First-principles data

A random mixed crystal of Gd0.625Lu0.375TaO4 [P2/c] was studied in HSE06, where its calculated bandgap energy equals 5.70 eV. Within r2SCAN+rVV10, C24H18CuN2O8(101) surface [P-1] (top layer OH (out of OH2), then C2OH (out of C3OH), C5O2H3 (out of C5O2NH4) and Cu, from the bulk band edges) is found to have an electron affinity (EA) of 4.60 eV. A N-on-O substitution (N_O) in BeO3Zn2 [Imm2] (site 4d at 0 0.15 0.21) was studied in r2SCAN with HSE06 band edges, where its zero-phonon energy for hole capture at a centre of charge -1 equals 2.05 eV, its relaxation energy E_rel (hole capture, initial charge -1) equals 0.65 eV, its mean phonon energy ħω for hole capture at q = -1 equals 69 meV, its lower-bound estimate of the Huang–Rhys parameter S for hole trapping in charge state -1 equals 9.4, its classical barrier for nonradiative hole capture in charge state -1 equals 0.76 eV and its PL band maximum ħω_max for radiative capture of a VBM hole in charge state -1 equals 1.40 eV. Within r2SCAN with HSE06 band edges, a Ho-on-Y substitution (Ho_Y) in N3ScY2 [P-3m1] (in the growth that favours it most) is found to have an E_form (EF at midgap) of 0.05 eV.